Calculated properties

When a (101) slab of Pd2PtAl6 (space group Immm, orthorhombic) is calculated with PET-MAD, the adsorption energy of whole H2O by a learned potential, which relaxed the structures is -0.73 eV.
We ran PET-MAD on a (001) slab of Bi26MnThAsSe18S2 (space group P1, triclinic) and found that its adsorption energy of whole H2O by a learned potential, which relaxed the structures is -0.08 eV.
We ran PET-MAD on a (231) slab of Mn5Al8 (space group I4/m, tetragonal) and found that its adsorption energy of whole H2O by a learned potential, which relaxed the structures is -0.33 eV.
When a (110) slab of Mg3V2O8 (space group Cmce, orthorhombic) is calculated with PET-MAD, the adsorption energy of whole H2O by a learned potential, which relaxed the structures is -1.34 eV.
We ran PET-MAD on a (001) slab of MnFe6Co4Al (space group Pmm2, orthorhombic) and found that its adsorption energy of whole H2O by a learned potential, which relaxed the structures is -0.87 eV.
When the (1015) surface of Co4Ni3Pt8 (space group I4/mmm) is calculated with PET-MAD, the adsorption energy of whole H2O by a learned potential, which relaxed the structures is -0.69 eV.
When a (001) slab of HfZrTiSi4SbSe (space group Amm2, orthorhombic) is calculated with PET-MAD, the adsorption energy of whole H2O by a learned potential, which relaxed the structures is -0.40 eV.